Formula & Case & Functional & Remark & Result \\
\hline
(101) face of α-cristobalite (SiO$_{2}$) bearing 4.9 single silanols (≡Si–OH) per square nanometre & reaction O-GaMe2* + MeNH2 → O-GaMe(NHMe)* + CH4 (co-reactant's ligand exchange; following O-H* + GaMe3 → O-GaMe2* + CH4; the grafted Ga is bonded to one O and one OH of the surface), lateral cell size 1.63 nm² & r²SCAN+rVV10 & - & lower bound on the transition state's imaginary frequency 699 cm-1 \\
wurtzite-phase ZnO(0001) ALD starting surface with 5.6 bridging hydroxyls (OH) per nm² & reaction O-InEt2* + H2O → O-InEt(OH)* + C2H6 (co-reactant's ligand exchange; following O-H* + InEt3 → O-InEt2* + C2H6; the grafted In is bonded to one O and one OH of the surface), lateral cell area of 1.08 nm² & ωB97M-V//r²SCAN+rVV10 & r2SCAN+rVV10 missed its lab check on barriers; a higher saddle may lie on the way; the barrier may be largely the molecule's release from another site; the polar slab has an unscreened field; the saddle covers only a later part of the step & activation barrier (from the adsorbed state) 1.68 eV; transition-state energy (relative to the separated reactants) 0.37 eV \\
gaseous MgCp(NEt2) & name: (cyclopentadienyl)(diethylamido)magnesium & binary-encounter-Bethe (BEB) theory on Hartree-Fock orbitals with an ωB97M-V threshold & this method missed its lab check & peak total electron-impact ionization cross section 26.7 Å² \\
bare MgO (100) substrate & surface Mg atom (bonded to H and 5 O; level with the adsorbate-free surface's top heavy atom; one of 2 alike) beside intact adsorbed SiH3(NMe2), at a coverage of 0.71/nm² & PBEsol ΔSCF on r²SCAN+rVV10 geometries & its lab check passed, but had no case like this & core-level Mg 2p3/2 binding-energy shift (relative to the substrate's own line) 0.52 eV \\